Relaxed structures from a DFT study of a Si dangling bond (backed by three Si, a centre of the Pb family) near the interface of SiO2 on Si0.75Ge0.25(110) strained to Si

They can include metastable forms and reference structures, such as a clean host or a free molecule. Learned potentials proposed many of the starting structures, and made any amorphous part.

A reaction's end (Ge24H8O74Si128), relaxed in r2SCAN:
234
Lattice="10.8886 0 0 0 11.5491 0 -0.1192 0.8476 31.2664" pbc="T T T"
Si 1.474 4.154 0.535
Si 2.706 9.997 0.519
Si 1.418 0.377 0.638
Si 2.838 6.086 0.624
Si 1.462 7.993 0.576
Si 7.992 2.196 0.675
Si 8.065 6.083 0.667
Si 2.841 2.264 0.774
Si 6.741 4.168 0.844
Si 8.046 9.967 0.8
Si 6.674 0.308 0.947
Si 6.778 7.99 0.854
Si 10.869 0.356 2.535
Si 9.506 2.256 2.508
Si 0.051 4.149 2.483
Si 9.569 6.055 2.484
Ge 0.061 8.004 2.549
Si 3.914 9.94 2.647
Si 9.538 9.957 2.605
Si 4.012 6.087 2.667
Ge 5.359 8.051 2.743
Si 5.298 0.267 2.802
Si 4.019 2.22 2.775
Ge 5.391 4.157 2.781
Si 8.132 2.239 4.477
Si 1.305 4.191 4.506
Si 8.201 6.082 4.473
Si 1.232 0.305 4.552
Si 6.771 0.321 4.612
Si 6.836 4.176 4.645
Si 2.675 6.085 4.585
Si 1.306 7.984 4.606
Si 6.803 7.973 4.624
Ge 2.641 9.943 4.632
Ge 8.171 9.929 4.581
Ge 2.617 2.228 4.656
Si 10.836 0.275 6.509
Ge 9.454 2.202 6.48
Ge 10.86 4.181 6.492
Si 4.076 6.078 6.494
Si 9.486 6.117 6.456
Si 5.433 8.002 6.546
Si 10.855 8.007 6.538
Si 5.457 0.282 6.563
Ge 4.08 2.234 6.595
Si 5.461 4.18 6.55
Si 4.077 9.927 6.556
Si 9.499 9.916 6.564
Ge 8.118 6.087 8.418
Ge 1.334 0.29 8.469
Si 6.788 0.288 8.49
Si 2.694 2.244 8.528
Si 8.118 2.216 8.469
Si 1.327 4.132 8.476
Si 6.767 4.129 8.488
Ge 2.708 6.077 8.463
Si 1.326 8.021 8.47
Si 6.742 8.03 8.509
Si 2.73 9.898 8.494
Si 8.142 9.92 8.49
Ge 5.398 0.284 10.442
Si 10.848 0.289 10.438
Si 9.483 2.207 10.393
Si -0.018 4.106 10.407
Si 4.067 6.106 10.422
Ge 9.536 6.082 10.395
Si 0.011 8.038 10.429
Si 9.507 9.918 10.41
Si 4.003 2.22 10.464
Ge 5.408 4.144 10.454
Si 5.422 8.007 10.467
Si 4.026 9.882 10.465
Si 8.125 2.207 12.32
Si 1.312 4.117 12.35
Si 2.672 2.201 12.395
Si 6.773 4.109 12.41
Ge 2.671 6.079 12.35
Ge 8.127 6.068 12.383
Si 1.301 8.034 12.406
Si 6.736 8.007 12.428
Si 2.701 9.914 12.417
Ge 8.155 9.913 12.383
Si 1.337 11.819 12.361
Si 6.768 11.848 12.399
Si 4.049 2.18 14.306
Ge 9.513 2.226 14.253
Si 5.419 4.082 14.331
Si 0 4.162 14.295
Ge 4.093 6.076 14.333
Si 9.52 6.074 14.31
Si 5.412 11.834 14.323
Si -0.036 7.99 14.355
Si 5.42 8.043 14.392
Si 4.024 9.929 14.389
Si 9.478 9.875 14.374
Ge 0.009 11.79 14.352
Si 1.448 4.104 16.154
Ge 8.071 6.06 16.205
Si 2.769 2.173 16.264
Ge 8.196 2.196 16.272
Si 6.735 4.095 16.269
Si 2.72 6.04 16.268
Si 8.075 9.913 16.265
Si 6.749 11.831 16.256
Si 1.344 11.853 16.345
Ge 1.298 7.977 16.366
Si 6.684 8.024 16.391
Si 2.703 9.928 16.379
Si 0.178 4.192 18.07
Si 9.508 5.939 18.064
Si 4.105 2.183 18.217
Si 9.659 2.322 18.184
Si 5.436 4.11 18.238
Si 4.024 5.988 18.209
Si 9.408 9.968 18.177
Si 5.444 11.799 18.212
Si 10.661 7.971 18.26
Si -0.036 11.81 18.28
Si 5.276 7.946 18.368
Si 3.994 9.976 18.383
H 3.183 2.172 19.393
O 8.617 2.749 19.391
O 8.596 5.503 19.375
O 1.034 4.333 19.49
O 6.428 11.735 19.535
O 6.376 4.109 19.603
O 3.099 5.977 19.573
O 8.516 10.096 19.564
O 0.848 11.582 19.654
O 6.082 7.673 19.805
O 3.122 10.272 19.766
Si 7.955 4.124 19.944
Si 1.905 5.326 20.436
Si 0.278 7.915 20.541
Si 7.417 10.861 20.463
Si 1.773 10.642 20.6
O 1.009 6.537 21.023
O 1.079 9.244 21.019
H 9.844 7.95 21.195
Si 6.095 8.195 21.33
O 6.637 9.72 21.309
O 8.259 4.112 21.507
O 8.083 11.895 21.511
O 2.492 4.481 21.67
O 4.617 8.23 22.012
O 1.984 11.444 21.979
O 6.973 7.216 22.299
O 3.112 2.083 22.639
O 4.948 3.978 22.584
Si 3.353 3.679 22.749
Si 7.696 0.828 23.005
O 6.596 2.002 23.014
Si 8.721 4.585 22.959
O 9.173 6.149 23.023
Si 2.092 0.956 23.191
O 9.969 3.708 23.465
Si 8.085 7.262 23.493
O 0.708 1.67 23.639
Si 6.076 3.405 23.611
Si 4.443 8.337 23.619
O 8.415 8.852 23.685
O 9.027 1.267 23.78
O 7.367 4.357 23.841
O 7.015 11.152 23.775
O 3.201 9.27 24.018
Si 10.213 2.274 24.182
O 4.125 6.859 24.225
O 2.926 4.073 24.273
O 5.818 8.92 24.264
Si 7.227 9.709 24.422
O 2.663 11.753 24.515
H 0.352 9.175 24.847
O 0.769 10.039 24.863
O 7.793 6.822 25.049
Si 2.365 10.237 25.015
O 5.324 3.261 25.052
Si 3.881 3.803 25.563
O 10.136 2.504 25.792
Si 3.614 6.695 25.756
O 2.017 6.981 25.864
O 10.291 7.095 26.028
O 7.579 9.953 25.983
O 9.05 4.838 26.32
O 3.999 5.232 26.325
Si 8.81 6.436 26.254
H 6.627 0.751 26.399
O 3.227 2.702 26.529
O 4.391 7.829 26.6
O 2.833 9.962 26.555
Si 0.774 7.008 26.895
Si 9.46 3.404 26.954
Si 6.733 10.954 26.957
O 5.27 10.324 27.143
Si 4.093 9.259 27.288
O 8.132 2.745 27.631
O 8.204 7.028 27.627
O 1.388 1.332 27.836
O 0.852 5.722 27.84
O 0.874 8.264 27.884
Si 2.648 2.317 27.974
O 10.466 3.559 28.219
O 7.392 11.004 28.432
O 9.799 12.093 28.52
O 9.532 9.462 28.695
O 2.163 3.655 28.752
Si 0.763 4.465 28.828
O 3.808 1.592 28.856
O 5.913 6.845 28.925
O 4.016 8.858 28.881
O 0.962 10.608 28.939
Si 0.476 12.147 28.949
Si 7.542 3.334 29.022
O 7.705 4.919 28.987
Si 7.511 6.504 28.983
Si 0.211 9.189 29.011
O 5.956 3.034 29.103
Si 8.854 10.89 29.073
Si 4.879 7.76 29.769
Si 4.82 2.26 29.923
O 8.326 2.8 30.347
O 8.301 7.057 30.296
H 4.273 10.134 30.258
H 2.487 11.167 30.321
O 0.571 1.315 30.403
O 0.503 4.904 30.364
O 0.39 8.59 30.502
O 3.791 6.91 30.606
O 5.845 8.631 30.704
O 8.795 10.987 30.678
O 5.582 1.104 30.801
O 3.973 3.175 30.934
H 5.691 5.079 30.958
H 4.845 11.407 30.966
O 4.376 10.529 31.149

A reaction's end (Ge24H8O74Si128), relaxed in r2SCAN:
234
Lattice="10.8886 0 0 0 11.5491 0 -0.1192 0.8476 31.2664" pbc="T T T"
Si 1.528 0.347 0.645
Si 1.444 4.098 0.606
Si 7.997 6.101 0.633
Si 1.502 7.895 0.572
Si 7.968 2.142 0.664
Si 2.843 5.998 0.745
Si 2.728 9.89 0.749
Si 2.89 2.261 0.836
Si 6.743 4.136 0.837
Si 6.699 8.027 0.823
Si 8.047 9.947 0.767
Si 6.611 0.245 0.865
Si 0.015 0.304 2.516
Si 9.503 2.195 2.492
Si -0.009 4.128 2.506
Si 9.497 6.045 2.478
Ge 0.024 7.965 2.505
Si 9.526 9.933 2.59
Si 3.99 9.907 2.728
Si 5.343 0.252 2.801
Si 4.06 2.199 2.825
Ge 5.428 4.134 2.801
Si 4.02 6.043 2.759
Ge 5.387 7.994 2.784
Si 8.157 2.196 4.485
Si 1.282 4.166 4.518
Si 8.2 6.06 4.503
Si 1.242 0.274 4.555
Si 6.786 0.291 4.629
Si 2.66 6.055 4.636
Si 1.29 7.954 4.58
Ge 8.189 9.907 4.592
Ge 2.614 2.208 4.67
Si 6.862 4.141 4.664
Si 6.819 7.956 4.666
Ge 2.641 9.904 4.659
Si 10.85 0.253 6.518
Ge 9.465 2.176 6.494
Ge 10.863 4.158 6.514
Si 4.079 6.054 6.525
Si 9.495 6.099 6.473
Si -0.026 7.988 6.535
Si 5.456 0.262 6.57
Ge 4.079 2.216 6.608
Si 5.47 4.155 6.559
Si 5.434 7.981 6.573
Si 4.08 9.904 6.579
Si 9.511 9.896 6.575
Ge 8.124 6.073 8.431
Ge 1.344 0.277 8.479
Si 6.79 0.273 8.497
Si 2.701 2.23 8.544
Si 8.122 2.199 8.477
Si 1.334 4.117 8.493
Si 6.774 4.113 8.497
Ge 2.716 6.061 8.488
Si 1.335 8.005 8.47
Si 6.75 8.016 8.527
Si 2.735 9.883 8.512
Si 8.147 9.907 8.496
Si -0.034 0.282 10.445
Si 9.489 2.198 10.399
Si -0.013 4.097 10.42
Si 4.077 6.097 10.438
Ge 9.543 6.073 10.406
Si 0.017 8.03 10.428
Si 9.514 9.911 10.412
Si 4.013 2.213 10.476
Ge 5.417 4.136 10.464
Si 5.43 7.999 10.483
Si 4.035 9.873 10.478
Ge 5.404 11.825 10.452
Si 8.133 2.204 12.325
Si 2.68 2.201 12.404
Si 1.32 4.115 12.36
Si 6.784 4.107 12.418
Ge 2.678 6.078 12.356
Ge 8.136 6.066 12.393
Si 1.308 8.032 12.406
Si 6.747 8.006 12.44
Si 2.708 9.913 12.426
Ge 8.164 9.912 12.384
Si 1.345 11.819 12.367
Si 6.777 11.847 12.405
Si 4.059 2.187 14.311
Ge 9.519 2.232 14.256
Si 5.429 4.087 14.337
Si 0.009 4.166 14.305
Ge 4.106 6.082 14.328
Si 9.531 6.078 14.317
Si 5.421 11.84 14.328
Si -0.026 7.995 14.355
Si 5.431 8.049 14.402
Si 4.034 9.935 14.396
Si 9.49 9.882 14.37
Ge 0.018 11.799 14.356
Si 1.458 4.113 16.162
Ge 8.081 6.069 16.209
Si 2.783 2.184 16.27
Ge 8.202 2.212 16.274
Si 6.737 4.11 16.279
Si 2.729 6.049 16.251
Si 8.088 9.929 16.254
Si 6.759 11.844 16.259
Si 1.355 11.867 16.346
Ge 1.311 7.987 16.361
Si 6.701 8.04 16.396
Si 2.712 9.941 16.382
Si 0.196 4.21 18.084
Si 9.523 5.955 18.066
Si 4.116 2.198 18.226
Si 9.669 2.342 18.183
Si 4.027 6.024 18.189
Si 10.674 7.988 18.249
Si 9.428 9.984 18.157
Si 5.458 11.816 18.219
Si 5.433 4.136 18.252
Si -0.024 11.831 18.28
Si 5.286 7.972 18.367
Si 4.001 9.998 18.387
H 3.186 2.179 19.395
O 8.607 2.769 19.371
O 8.602 5.523 19.37
O 1.06 4.354 19.499
O 3.058 6.077 19.518
O 8.528 10.101 19.535
O 6.45 11.749 19.534
O 6.379 4.14 19.61
O 0.862 11.612 19.651
O 6.06 7.69 19.811
O 3.128 10.293 19.767
Si 7.961 4.145 19.942
Si 1.912 5.391 20.419
Si 0.264 7.952 20.537
Si 7.448 10.87 20.452
Si 1.78 10.667 20.603
O 0.981 6.568 21.013
O 1.073 9.274 21.007
H 9.821 7.994 21.167
Si 6.106 8.214 21.338
O 6.676 9.729 21.295
O 8.288 4.117 21.497
O 8.142 11.905 21.481
O 2.579 4.608 21.646
O 1.986 11.461 21.985
O 4.651 8.293 22.052
O 6.988 7.203 22.268
O 3.088 2.162 22.454
O 5.011 3.99 22.556
Si 3.407 3.728 22.686
Si 8.765 4.59 22.947
Si 7.756 0.836 22.979
O 6.653 2.008 22.977
O 9.203 6.152 23.004
Si 2.158 1.029 23.139
O 10.025 3.717 23.433
Si 8.113 7.269 23.451
Si 6.13 3.403 23.586
O 8.471 8.852 23.576
O 0.776 1.69 23.679
Si 4.49 8.4 23.669
O 7.067 11.156 23.731
O 9.088 1.279 23.754
O 7.421 4.348 23.839
O 3.313 9.413 24.063
Si 10.262 2.295 24.176
O 2.977 4.045 24.224
O 4.059 6.924 24.205
O 5.908 8.922 24.294
Si 7.332 9.717 24.371
O 2.898 11.929 24.426
O 5.373 3.245 25.021
O 7.786 6.862 25.008
Si 2.674 10.471 25.111
O 1.069 10.293 25.223
Si 3.938 3.82 25.515
Si 3.482 6.676 25.707
O 10.137 2.563 25.782
O 1.849 6.677 25.786
H 0.72 9.728 25.916
O 7.843 9.98 25.884
O 10.205 7.187 26.115
O 4.05 5.253 26.25
O 9.006 4.892 26.308
Si 8.743 6.492 26.26
O 3.281 2.749 26.52
H 6.119 11.736 26.485
O 3.978 7.875 26.591
O 3.381 10.339 26.568
Si 9.449 3.468 26.933
Si 0.734 7.069 26.877
Si 6.805 10.551 27.009
O 5.848 9.292 27.29
Si 4.234 9.243 27.456
O 8.149 2.776 27.635
O 8.07 7.047 27.621
O 1.048 8.487 27.623
O 1.387 1.465 27.82
Si 2.616 2.494 27.945
O 0.689 6.018 28.097
O 10.468 3.685 28.181
O 7.568 10.945 28.381
O 2.144 3.873 28.641
O 4.611 10.904 28.614
H 4.027 11.682 28.619
O 9.919 12.096 28.58
O 9.782 9.495 28.681
O 3.69 1.748 28.923
Si 0.712 4.608 28.857
O 3.789 8.588 28.911
Si 0.478 9.257 28.93
Si 7.537 3.344 29.025
O 7.648 4.937 29.016
Si 7.483 6.529 29.022
O 1.216 10.703 29.033
Si 0.592 12.204 28.963
O 5.96 2.993 29.125
Si 8.995 10.857 29.075
O 5.921 6.922 29.174
H 4.872 10.725 29.527
Si 4.771 7.795 29.903
Si 4.805 2.283 29.98
O 8.34 2.805 30.34
O 8.353 7.073 30.297
O 0.718 1.362 30.414
O 0.478 4.841 30.443
O 0.67 8.521 30.357
O 8.864 10.906 30.682
O 5.456 1.048 30.807
O 3.86 6.815 30.811
O 5.526 8.932 30.806
H 3.584 10.77 30.907
O 3.995 3.249 30.981
H 5.675 5.009 30.974

A reaction's end (Ge24H8O74Si128), relaxed in r2SCAN:
234
Lattice="10.8886 0 0 0 11.5491 0 -0.1192 0.8476 31.2664" pbc="T T T"
H 5.119 9.97 0.265
Si 1.505 4.096 0.545
Si 1.428 7.884 0.646
Si 1.427 0.359 0.667
Si 7.984 2.199 0.662
Si 2.856 6.033 0.662
Si 8.007 6.103 0.651
Si 2.612 9.91 0.71
Si 2.889 2.203 0.778
Si 6.722 4.162 0.835
Si 8.095 9.959 0.81
Si 6.689 0.281 0.861
Si 6.744 8.027 0.862
H 5.431 9.914 0.944
Si 9.506 2.247 2.496
Si 0.046 4.139 2.478
Si 9.518 6.032 2.485
Si 10.866 0.336 2.555
Ge 0.025 7.963 2.598
Si 9.548 9.936 2.63
Si 4.028 6.062 2.698
Si 3.95 9.921 2.695
Si 5.337 0.267 2.768
Si 4.047 2.205 2.786
Ge 5.412 4.143 2.796
Ge 5.382 8.015 2.799
Si 8.147 2.219 4.479
Si 1.301 4.179 4.507
Si 8.199 6.059 4.5
Si 1.24 0.296 4.566
Si 6.773 0.309 4.607
Si 2.681 6.064 4.605
Si 1.307 7.957 4.63
Ge 8.175 9.92 4.6
Ge 2.624 2.218 4.654
Si 6.845 4.152 4.664
Si 6.817 7.959 4.672
Ge 2.636 9.922 4.653
Si 10.844 0.266 6.522
Ge 9.46 2.189 6.488
Ge -0.022 4.167 6.501
Si 4.083 6.062 6.512
Si 9.493 6.103 6.472
Si 5.459 0.273 6.561
Ge 4.079 2.223 6.601
Si 5.466 4.163 6.564
Si 5.435 7.989 6.577
Si 10.857 7.995 6.558
Si 4.081 9.916 6.571
Si 9.506 9.907 6.578
Ge 8.121 6.077 8.431
Ge 1.34 0.283 8.481
Si 6.79 0.28 8.492
Si 2.699 2.235 8.538
Si 8.122 2.206 8.476
Si 1.332 4.122 8.485
Si 6.772 4.118 8.5
Ge 2.712 6.067 8.476
Si 1.333 8.012 8.484
Si 6.748 8.022 8.53
Si 2.735 9.89 8.508
Si 8.146 9.914 8.501
Si -0.037 0.285 10.447
Si 9.486 2.202 10.4
Si -0.014 4.1 10.414
Si 4.073 6.1 10.433
Ge 9.541 6.076 10.406
Si 0.015 8.033 10.439
Si 9.512 9.914 10.419
Ge 5.404 11.829 10.448
Si 4.009 2.216 10.472
Ge 5.413 4.139 10.464
Si 5.427 8.002 10.483
Si 4.032 9.878 10.476
Si 8.131 2.205 12.328
Si 2.677 2.2 12.402
Si 1.317 4.114 12.356
Si 6.78 4.107 12.418
Ge 2.675 6.078 12.357
Ge 8.133 6.066 12.392
Si 1.306 8.033 12.415
Si 6.742 8.005 12.44
Si 2.705 9.913 12.425
Ge 8.16 9.912 12.391
Si 1.342 11.819 12.368
Si 6.773 11.847 12.405
Si 4.054 2.183 14.312
Ge 9.517 2.228 14.261
Si 5.423 4.084 14.337
Si 0.005 4.163 14.301
Ge 4.098 6.078 14.335
Si 9.527 6.075 14.317
Si 5.417 11.837 14.328
Si -0.03 7.992 14.362
Si 5.424 8.046 14.399
Si 4.029 9.932 14.396
Si 9.484 9.878 14.379
Ge 0.014 11.793 14.358
Si 1.454 4.109 16.157
Ge 8.074 6.065 16.209
Si 2.775 2.177 16.27
Ge 8.198 2.203 16.279
Si 6.736 4.102 16.275
Si 2.726 6.045 16.267
Si 8.08 9.92 16.267
Si 6.753 11.837 16.261
Si 1.35 11.858 16.348
Ge 1.305 7.982 16.371
Si 6.691 8.031 16.393
Si 2.71 9.933 16.385
Si 0.181 4.203 18.069
Si 9.513 5.95 18.066
Si 4.109 2.19 18.223
Si 9.662 2.333 18.189
Si 5.437 4.12 18.245
Si 4.031 6.003 18.206
Si 9.413 9.976 18.177
Si 5.452 11.808 18.219
Si 10.667 7.981 18.263
Si -0.034 11.819 18.277
Si 5.29 7.955 18.37
Si 4.003 9.983 18.389
H 3.186 2.176 19.398
O 8.624 2.761 19.4
O 8.602 5.514 19.377
O 1.039 4.349 19.486
O 6.439 11.747 19.539
O 6.382 4.12 19.605
O 3.089 6.015 19.557
O 8.523 10.105 19.566
O 0.853 11.591 19.648
O 6.102 7.681 19.801
O 3.128 10.281 19.769
Si 7.96 4.137 19.95
Si 1.908 5.348 20.426
Si 0.281 7.931 20.546
Si 7.427 10.871 20.467
Si 1.778 10.655 20.599
O 1.008 6.55 21.026
O 1.084 9.259 21.022
H 9.845 7.971 21.196
Si 6.111 8.202 21.327
O 6.646 9.73 21.31
O 8.258 4.133 21.512
O 8.098 11.902 21.514
O 2.519 4.502 21.645
O 4.63 8.232 22
O 1.984 11.47 21.969
O 6.989 7.226 22.3
O 3.125 2.108 22.617
O 4.972 3.995 22.567
Si 3.376 3.702 22.727
Si 7.715 0.844 23.007
O 6.622 2.025 23.008
Si 8.73 4.606 22.962
O 9.19 6.168 23.021
Si 2.106 0.985 23.178
O 9.979 3.727 23.457
Si 8.106 7.285 23.49
O 0.728 1.699 23.644
Si 6.092 3.423 23.606
Si 4.452 8.348 23.607
O 8.424 8.878 23.667
O 9.05 1.28 23.777
O 7.025 11.176 23.782
O 7.379 4.379 23.85
O 3.207 9.283 23.988
Si 10.227 2.297 24.182
O 2.941 4.109 24.242
O 4.133 6.872 24.214
O 5.824 8.939 24.252
Si 7.235 9.726 24.415
O 2.691 11.775 24.491
H 0.367 9.21 24.866
O 0.789 10.071 24.856
O 5.325 3.268 25.036
Si 2.388 10.261 24.988
O 7.83 6.858 25.051
Si 3.88 3.815 25.538
Si 3.628 6.701 25.748
O 10.137 2.54 25.788
O 2.03 6.989 25.865
O 7.595 9.95 25.976
O 10.313 7.159 26.093
O 9.087 4.893 26.341
O 4.009 5.237 26.312
Si 8.829 6.489 26.277
H 6.644 0.733 26.458
O 3.184 2.711 26.467
O 2.875 9.997 26.521
O 4.412 7.834 26.585
Si 0.814 7.04 26.926
Si 9.477 3.445 26.957
Si 6.768 10.926 26.99
O 5.316 10.283 27.204
Si 4.101 9.259 27.275
O 8.143 2.805 27.634
O 8.175 7.087 27.626
O 1.432 1.29 27.843
Si 2.68 2.306 27.936
O 0.885 5.756 27.876
O 0.98 8.303 27.906
O 10.5 3.576 28.209
O 7.474 10.951 28.442
O 9.879 12.057 28.543
O 2.194 3.642 28.724
O 9.638 9.45 28.699
O 3.872 1.586 28.753
Si 0.805 4.465 28.823
O 3.901 8.858 28.852
Si 7.514 3.397 29.01
O 7.63 4.991 28.973
Si 7.49 6.58 28.992
O 5.921 7.021 29.013
Si 0.547 12.131 28.988
O 5.936 3.082 29.069
Si 0.301 9.177 29.066
O 1.069 10.601 29.139
Si 8.928 10.857 29.09
Si 4.807 7.879 29.817
Si 4.866 2.183 29.876
H 3.425 10.301 29.925
O 8.327 2.881 30.327
O 8.31 7.103 30.3
O 0.638 1.343 30.416
O 0.549 4.874 30.369
O 0.42 8.5 30.53
O 3.767 6.932 30.619
O 3.389 10.988 30.606
O 5.728 1.095 30.691
O 8.873 10.935 30.698
O 5.614 8.841 30.816
O 3.982 3.048 30.918
H 5.636 5.046 30.977

A reaction's end (Ge24H8O74Si128), relaxed in r2SCAN:
234
Lattice="10.8886 0 0 0 11.5491 0 -0.1192 0.8476 31.2664" pbc="T T T"
Si 1.528 0.347 0.645
Si 1.443 4.099 0.605
Si 7.996 6.101 0.632
Si 1.502 7.895 0.571
Si 7.967 2.142 0.663
Si 2.843 5.998 0.744
Si 2.728 9.89 0.748
Si 2.889 2.261 0.835
Si 6.742 4.136 0.836
Si 6.699 8.027 0.823
Si 8.046 9.947 0.766
Si 6.61 0.244 0.863
Si 0.015 0.304 2.515
Si 9.502 2.195 2.49
Si -0.009 4.128 2.505
Si 9.496 6.045 2.477
Ge 0.024 7.965 2.504
Si 9.525 9.933 2.589
Si 3.989 9.907 2.727
Si 5.343 0.252 2.8
Si 4.059 2.199 2.824
Ge 5.428 4.134 2.8
Si 4.02 6.043 2.758
Ge 5.387 7.994 2.783
Si 8.156 2.196 4.484
Si 1.282 4.165 4.517
Si 8.2 6.06 4.502
Si 1.242 0.274 4.554
Si 6.785 0.291 4.628
Si 2.66 6.055 4.635
Si 1.29 7.954 4.579
Ge 8.189 9.907 4.591
Ge 2.613 2.208 4.669
Si 6.861 4.14 4.663
Si 6.818 7.956 4.665
Ge 2.64 9.904 4.658
Si 10.85 0.252 6.517
Ge 9.464 2.176 6.493
Ge 10.862 4.158 6.513
Si 4.079 6.054 6.524
Si 9.495 6.098 6.472
Si -0.026 7.988 6.534
Si 5.456 0.262 6.568
Ge 4.079 2.216 6.607
Si 5.469 4.155 6.558
Si 5.434 7.981 6.572
Si 4.08 9.904 6.578
Si 9.511 9.896 6.574
Ge 8.123 6.072 8.43
Ge 1.344 0.277 8.478
Si 6.789 0.273 8.496
Si 2.701 2.23 8.543
Si 8.122 2.198 8.476
Si 1.334 4.117 8.492
Si 6.773 4.113 8.496
Ge 2.715 6.061 8.487
Si 1.335 8.005 8.469
Si 6.749 8.016 8.526
Si 2.735 9.883 8.511
Si 8.146 9.907 8.495
Si 9.488 2.198 10.398
Si -0.013 4.097 10.419
Si 4.077 6.097 10.437
Ge 9.542 6.073 10.405
Si 0.017 8.03 10.427
Si 9.514 9.911 10.411
Si -0.035 11.831 10.443
Si 4.013 2.213 10.475
Ge 5.417 4.136 10.463
Si 5.43 7.998 10.482
Si 4.034 9.873 10.477
Ge 5.404 11.825 10.45
Si 8.133 2.204 12.324
Si 2.68 2.201 12.403
Si 1.319 4.115 12.359
Si 6.784 4.107 12.417
Ge 2.678 6.078 12.355
Ge 8.136 6.066 12.392
Si 1.308 8.032 12.405
Si 6.746 8.006 12.439
Si 2.707 9.912 12.425
Ge 8.164 9.912 12.383
Si 1.345 11.819 12.366
Si 6.776 11.846 12.404
Si 4.059 2.186 14.31
Ge 9.519 2.232 14.255
Si 5.428 4.087 14.336
Si 0.008 4.165 14.303
Ge 4.105 6.081 14.327
Si 9.53 6.077 14.316
Si 5.42 11.84 14.326
Si -0.027 7.995 14.354
Si 5.431 8.049 14.401
Si 4.033 9.934 14.395
Si 9.489 9.882 14.369
Ge 0.017 11.799 14.355
Si 1.457 4.112 16.16
Ge 8.08 6.069 16.208
Si 2.782 2.183 16.269
Ge 8.201 2.212 16.273
Si 6.736 4.11 16.278
Si 2.728 6.049 16.25
Si 8.087 9.929 16.253
Si 6.758 11.844 16.257
Si 1.355 11.866 16.345
Ge 1.311 7.987 16.361
Si 6.7 8.04 16.395
Si 2.711 9.941 16.381
Si 0.195 4.21 18.083
Si 9.521 5.955 18.064
Si 4.115 2.198 18.225
Si 9.668 2.341 18.182
Si 4.027 6.025 18.188
Si 10.672 7.988 18.248
Si 9.427 9.984 18.156
Si 5.457 11.816 18.218
Si 5.432 4.136 18.25
Si -0.025 11.831 18.279
Si 5.285 7.973 18.366
Si 4 9.998 18.386
H 3.185 2.179 19.394
O 8.606 2.769 19.369
O 8.6 5.523 19.369
O 1.059 4.354 19.498
O 3.057 6.078 19.516
O 8.528 10.102 19.534
O 6.449 11.749 19.533
O 6.378 4.14 19.609
O 0.861 11.612 19.65
O 6.059 7.691 19.81
O 3.127 10.293 19.765
Si 7.96 4.145 19.941
Si 1.911 5.391 20.418
Si 0.262 7.952 20.536
Si 7.447 10.871 20.451
Si 1.779 10.667 20.602
O 0.98 6.568 21.012
O 1.072 9.274 21.006
H 9.82 7.994 21.167
Si 6.105 8.215 21.337
O 6.675 9.729 21.294
O 8.287 4.117 21.496
O 8.141 11.906 21.48
O 2.578 4.609 21.645
O 1.986 11.462 21.983
O 4.649 8.294 22.051
O 6.987 7.203 22.267
O 3.086 2.163 22.454
O 5.01 3.991 22.555
Si 3.406 3.728 22.685
Si 8.764 4.59 22.945
Si 7.755 0.836 22.977
O 6.651 2.008 22.976
O 9.202 6.153 23.002
Si 2.157 1.03 23.138
O 10.024 3.718 23.431
Si 8.112 7.27 23.449
Si 6.129 3.403 23.585
O 8.47 8.853 23.574
O 0.774 1.69 23.677
Si 4.49 8.401 23.668
O 7.066 11.157 23.729
O 9.086 1.28 23.753
O 7.42 4.349 23.837
O 3.312 9.414 24.062
Si 10.261 2.295 24.174
O 2.976 4.046 24.223
O 4.058 6.925 24.204
O 5.907 8.922 24.293
Si 7.331 9.718 24.37
O 2.897 11.929 24.425
O 5.372 3.246 25.02
O 7.785 6.863 25.006
Si 2.673 10.472 25.111
O 1.068 10.292 25.222
Si 3.938 3.82 25.514
Si 3.481 6.677 25.707
O 10.136 2.564 25.78
O 1.849 6.678 25.786
H 0.719 9.729 25.916
O 7.843 9.98 25.883
O 10.204 7.188 26.114
O 4.05 5.254 26.249
O 9.005 4.893 26.306
Si 8.742 6.493 26.259
O 3.28 2.75 26.518
H 6.119 11.737 26.482
O 3.978 7.876 26.59
O 3.38 10.34 26.568
Si 9.448 3.469 26.932
Si 0.733 7.07 26.877
Si 6.805 10.551 27.007
O 5.847 9.293 27.288
Si 4.233 9.244 27.455
O 8.148 2.776 27.634
O 8.07 7.047 27.62
O 1.048 8.488 27.622
O 1.386 1.466 27.819
Si 2.615 2.495 27.944
O 0.688 6.019 28.097
O 10.467 3.686 28.18
O 7.567 10.946 28.38
O 2.143 3.875 28.64
O 4.611 10.905 28.612
H 4.025 11.682 28.62
O 9.919 12.097 28.58
O 9.781 9.495 28.679
O 3.689 1.749 28.922
Si 0.711 4.609 28.856
O 3.789 8.589 28.91
Si 0.477 9.258 28.929
Si 7.537 3.344 29.024
O 7.648 4.938 29.015
Si 7.483 6.53 29.021
O 1.215 10.704 29.032
Si 0.591 12.205 28.962
O 5.959 2.994 29.125
Si 8.994 10.857 29.073
O 5.921 6.923 29.173
H 4.877 10.728 29.524
Si 4.771 7.796 29.902
Si 4.804 2.283 29.979
O 8.34 2.806 30.339
O 8.353 7.074 30.296
O 0.717 1.362 30.413
O 0.478 4.841 30.442
O 0.669 8.522 30.356
O 8.863 10.906 30.681
O 5.455 1.048 30.805
O 3.86 6.816 30.81
O 5.526 8.932 30.805
H 3.583 10.769 30.906
O 3.995 3.249 30.981
H 5.674 5.009 30.973
